Simulation summary

[r2SCAN+rVV10] rubidium uranium neptunium telluride Rb3U2NpTe6 [C2/m, No. 12]: mean electron effective mass = 0.60 m_e
[r2SCAN+rVV10] lithium barium indium antimonide LiBaInSb2 [I-4m2, No. 119]: mean electron effective mass = 0.26 m_e
[r2SCAN+rVV10] KMgRhCl6 [P312]: mean electron effective mass = 6.70 m_e
[r2SCAN+rVV10] potassium cerium hafnium sulfide K3Ce3HfS8 [R-3m, No. 166]: mean electron effective mass = 0.84 m_e